Within PBE, YScAlN₃ (Imm2, no. 44) (remark: doubtful: it includes the strain energy of another functional's geometry) is found to have a ΔE_f of -1.4 eV per atom. Within LAK, LiFeHf₂O₆ (Amm2, no. 38) (remark: not the ground state; doubtful: it includes the strain energy of another functional's geometry) is found to have a ΔE_f of -2.8 eV per atom. Within PET-OMat-S+D3(BJ) (machine-learned potential), In₄Se₃S (P3m1, no. 156) (P3m1 ordered phase, 0% dissimilar pairs) is found to have a ΔE_f of -0.5 eV per atom. Experiment gives Mo3Ge (Pm-3n) a formation enthalpy of -21 kJ/mol. Within MACE-MPA-0 (machine-learned potential), A15 Mo₃Ge is found to have a ΔE_f of -0.2 eV per atom. Within PBE, Ba₂ZrPbO₆ (P4/mmm, no. 123) (remark: doubtful: it includes the strain energy of another functional's geometry) is found to have a ΔE_f of -2.5 eV per atom. Mg₂Cd₂Se₃Te (Cm, no. 8) was studied in PBE, where its ΔE_f equals -0.9 eV per atom. Within PBEsol, Ta₂WC₃ (P-3m1, no. 164) is found to have a ΔE_f of -0.4 eV per atom. Within PBEsol, TiVRe (Imma, no. 74) is found to have a ΔE_f of -0.3 eV per atom. Within LDA, HfTiCN (R3m) (remark: doubtful: it includes the strain energy of another functional's geometry) is found to have a ΔE_f of -1.6 eV per atom. Within PBE, YLuSi₂O₇ (C2, no. 5) is found to have a ΔE_f of -3.2 eV per atom. Within PBE, CrGa₃Al₂ (R-3c, no. 167) is found to have a ΔE_f of 0.0 eV per atom. Within PET-MAD-S 1.6+D3(BJ) (machine-learned potential), GeSiN₂ (R3m, no. 160) is found to have a ΔE_f of -0.6 eV per atom. HgMg4Te5 (I-4) was studied in PBEsol, where its ΔE_f equals -0.7 eV per atom. Mg₂Sn₂GeO₈ (C2/m, no. 12) was studied in r2SCAN, where its ΔE_f equals -2.1 eV per atom. Pd₄GeSi (P-6m2, no. 187) was studied in PBEsol (remark: doubtful: it includes the strain energy of another functional's geometry), where its ΔE_f equals -0.5 eV per atom. Within PBEsol, Hf₃Co₄Ni₂Si₆ (F222, no. 22) is found to have a ΔE_f of -0.8 eV per atom.